TiTaSi2 (space group Immm) / MACE-MPA-0 (machine-learned potential) / lowest ω_opt(Γ) (< 0 if imaginary): 49.66 cm-1
orthorhombic PdNiGe (space group Pmn2₁) / PBEsol / lowest ω_opt(Γ) (< 0 if imaginary): 57.77 cm-1
trigonal Bi₃Se₂S (space group P3̄m1) / PBEsol / lowest ω_opt(Γ) (< 0 if imaginary): 54.54 cm-1
ZrTiSi2 (space group P21/m) / PET-OMAD-S (machine-learned potential) / lowest ω_opt(Γ) (< 0 if imaginary): 159.6 cm-1
rhombohedral InGaS₃ (space group R32) / PBEsol / lowest ω_opt(Γ) (< 0 if imaginary): 64.76 cm-1
orthorhombic MgZnHF₃ (space group Cmcm) / PET-MAD-S 1.6 (machine-learned potential) / lowest ω_opt(Γ) (< 0 if imaginary): 90.51 cm-1
monoclinic Sn₂SiGe₃ (space group Cm) / SevenNet-l3i5 (machine-learned potential) / lowest ω_opt(Γ) (< 0 if imaginary): 64.81 cm-1
monoclinic BiSbSeTe₂ (space group Pm) / PET-OMat-S+D3(BJ) (machine-learned potential) / lowest ω_opt(Γ) (< 0 if imaginary): 41.58 cm-1